DFT results

[DD-PBE0 on HSE06 geometries] baddeleyite (zirconium dioxide), N substitutional on O next to a H interstitial (N(O)–H(i)), charge -1, spin 1/2, on the O site with 3 Zr at a mean 2.09 Å, about C1 symmetry, nucleus: Zr with 7 O at 2.05 to 2.30 Å, 5.77 Å from the atom with the most spin (remark: hardly checked against measurements for such a metal; this charge is never the stable one; the orbital term is left out, and may be large; the isotropic part lacks core polarization): axial ⁹¹Zr hyperfine coupling b (A∥ = a + 2b) = 0.48 MHz
[DD-PBE0 on HSE06 geometries] monoclinic HZO (Pc), F substitutional on O next to the O vacancy (FO–VO), polar orthorhombic phase, Hf and Zr in alternate (001) planes, charge 0, spin 1/2, on the O site with 2 Hf and 1 Zr at a mean 2.11 Å and the O site with 2 Hf and 2 Zr at a mean 2.19 Å, about C1 symmetry, nucleus: Zr with 7 O at 2.03 to 2.30 Å, 3.56 Å from the atom with the most spin (remark: hardly checked against measurements for such a metal; the orbital term is left out, and may be large; the isotropic part lacks core polarization): axial ⁹¹Zr hyperfine coupling b (A∥ = a + 2b) = -0.52 MHz
[r2SCAN on HSE06 geometries] ZrSiO4 (I41/amd), vacancy of Zr, charge -3, spin 1/2, about Cs symmetry, nucleus: Zr with 8 O at 1.97 to 2.38 Å, 2.37 Å from the atom with the most spin (remark: this charge is never the stable one; the state is in doubt; the isotropic part lacks core polarization; in a test radical the isotropic part was over 25% off the all-electron value): axial ⁹¹Zr hyperfine coupling b (A∥ = a + 2b) = 0.41 MHz